Calculated properties

With PBE0@PBE, we obtain for orthorhombic Al5As6Ga (No. 25) a calculated Eg of 2.70 eV.
Calculations on tetragonal Co7Cu (No. 123) with MEAM (force field) yield a V/N of 11.2 A^3/atom.